Simulation summary

GaN4ScY2 (R3m, no. 160); PBEsol; density: 5.901 g cm⁻³; ⟨dNN⟩: 2.285 Å; a: 3.288 Å; c: 31.43 Å; mean Ga-site bond distance (CN = 6): 2.223 Å